Calculated properties

Formula  Space group  Case  Theory  Remark  Result
Pt3In2  P63/mmc  -3% uniaxial strain along [1-100], other dimensions held  PET-OMat-S (machine-learned potential)  -  elastic strain energy 14.19 meV/atom; uniaxial stress (tension positive) -8.230 GPa
La7 O12 Y1  #6  +0.8% equibiaxial strain in (001)  DFT-r2SCAN  -  elastic strain energy 1.128 meV/atom; half-trace of the in-plane stress tensor (compression negative) 1.646 GPa
TaV5Rh2  P-4m2  +1% biaxial strain in the (001) plane  BEEF-vdW  -  elastic strain energy 3.713 meV/atom; half-trace of the in-plane stress tensor (compression negative) 4.355 GPa
Ge1 Hf2  #140  -0.8% equibiaxial strain in (110)  SevenNet-l3i5 (machine-learned potential)  -  elastic strain energy 2.001 meV/atom; half-trace of the in-plane stress tensor (compression negative) -2.094 GPa
Al3 Ba2 In5  #115  -0.75% equibiaxial strain in (001)  MACE-MPA-0 (machine-learned potential)  -  elastic strain energy 0.510 meV/atom; half-trace of the in-plane stress tensor (compression negative) -0.401 GPa
Hf1 S3 Te3 Zr2  #8  +2.4% (001) biaxial strain, out-of-plane dimension fixed  r²SCAN+D3(BJ)  -  elastic strain energy 10.27 meV/atom; half-trace of the in-plane stress tensor (compression negative) 2.557 GPa
RuAl3  P63/mmc  +2% biaxial strain in the (11-20) plane  DFT-PBEsol  -  elastic strain energy 9.690 meV/atom; half-trace of the in-plane stress tensor (compression negative) 4.918 GPa
Ca2 O4 Sn1  #55  +3% (010) biaxial strain, out-of-plane dimension fixed  PET-MAD-S 1.6 (machine-learned potential)  -  elastic strain energy 20.54 meV/atom; half-trace of the in-plane stress tensor (compression negative) 7.804 GPa
Al1 Au4 Ga3 Zr4  #215  ε_[001] = +3%, uniaxial  LDA+SOC  -  elastic strain energy 6.170 meV/atom; uniaxial stress (tension positive) 3.322 GPa
C6N4  P21/c  +0.8% biaxial strain in the (010) plane  SevenNet-l3i5+D3(BJ) (machine-learned potential)  -  elastic strain energy 0.109 meV/atom; half-trace of the in-plane stress tensor (compression negative) 0.141 GPa
Br4 In1 O1 W1  #12  -3% equibiaxial strain in (100)  rev-vdW-DF2  doubtful  elastic strain energy 23.80 meV/atom
Ba1 Cr1 O4  #88  ε_[100] = -0.5%, uniaxial  DFT-PBEsol  -  elastic strain energy 0.054 meV/atom; uniaxial stress (tension positive) -0.150 GPa
Ru1 Si1 Zr1  #189  sheared by +1.2% between the [1-100] and [0001] axes  PET-OMAD-S (machine-learned potential)  -  elastic strain energy 0.832 meV/atom; stress in shear 1.409 GPa
Be2 Cd4 Hg1 Mg1 Te8  #44  sheared by +1.2% between the [001] and [010] axes  PET-OMat-S (machine-learned potential)  -  elastic strain energy 0.331 meV/atom; stress in shear 0.272 GPa
Ca2 F2 Te1  #164  -0.5% equibiaxial strain in (11-20)  vdW-DF2  -  elastic strain energy 0.410 meV/atom; half-trace of the in-plane stress tensor (compression negative) -0.458 GPa
CaCuO2  P4/mmm  +5.4% shear strain between [001] and [100]  MACE-MPA-0 (machine-learned potential)  -  elastic strain energy 4.491 meV/atom; stress in shear 2.198 GPa